Computed values

## HfCrRuAl (F-43m), spins up-up-down-down
SCAN+rVV10 results
magnetic moment per atom: 0.00 μB per atom

## Al10TiW (P312), biaxially strained by +1% in the (0001) plane
SCAN+rVV10 results
remark: doubtful
magnetic moment per atom: 0.11 μB per atom

## AsFe3W2 (P63/mmc)
r²SCAN results
magnetic moment per atom: 1.30 μB per atom

## Ac2NaRuSe6 (Fm-3m)
HSE12s results
remark: not the ground state
magnetic moment per atom: 0.30 μB per atom

## IrMnZn4 (C2/m), uniaxial [100] strain of +0.5%
r²SCAN results
magnetic moment per atom: 0.00 μB per atom

## MnNRhSr2 (P4/mmm)
HSE results
magnetic moment per atom: 0.91 μB per atom

## CrPPd (P-62m), magnetic moments in a 120° arrangement
GGA-PBEsol results
magnetic moment per atom: 0.00 μB per atom

## FeCo10Ni (Pmm2)
GGA-PBEsol results
magnetic moment per atom: 1.58 μB per atom

## FeLu3O6 (Cmc21)
LAK results
magnetic moment per atom: 0.50 μB per atom

## AgMnTe2Tl (F222), pressurized to 0.5 GPa
GGA-PBEsol results
magnetic moment per atom: 0.00 μB per atom

## AsMnPd5 (P4/mmm), all spins aligned parallel
DFT-LDA results
magnetic moment per atom: 0.62 μB per atom

## Co3In2 (P-3m1)
HSE results
magnetic moment per atom: 1.12 μB per atom